{"formula": "niobium disilicide", "sg": "#180", "case": "Pt dissolved, chemical potentials bounded by the elemental phases or spontaneous vacancy formation, competing compounds not considered", "xc": "RPBE on r2SCAN geometries", "remark": "not checked against measurements", "activation energy for interstitial diffusion at equilibrium under Nb-rich conditions, referenced to the most stable site [eV]": 3.76, "activation energy for interstitial diffusion at equilibrium under Si-rich conditions, referenced to the most stable site [eV]": 3.61}